First-principles data

formula, space group, case, theory, remark, result
Cu2InBS4, I-4, "P substituting for S, 1 in 20", r2SCAN, -, unit-cell parameter a 5.227 Å; cell parameter along the c axis 10.26 Å; average distance from the dopant atom to the nearest neighboring atom 1.960 Å; volume change per atom 0.299 %
BLaMn2Si2, P4/mmm, "neutral point defect Si_Mn, 24-atom cell", r2SCAN+rVV10, -, DOS near E_F (about ±0.4 eV) 0.411 states/eV per atom; spin polarization near the Fermi level -12.06 %; net spin magnetic moment per cell 17.78 μ_B; highest spin moment of any atom 2.782 μ_B
K2NiF4-type Ca2O4Si, -, "point defect W_Si, 1 in 5", PBEsol, doubtful: two programs disagree under PBEsol, highest spin moment of any atom 0.895 μ_B
Br2Sr2Te, P-3m1, "point defect S_Br, 1 in 12", rev-vdW-DF2, "doubtful: the moment doesn't fit the electron count, so bands are partly filled on this k-mesh", net spin magnetic moment per cell 0.503 μ_B; highest spin moment of any atom 0.057 μ_B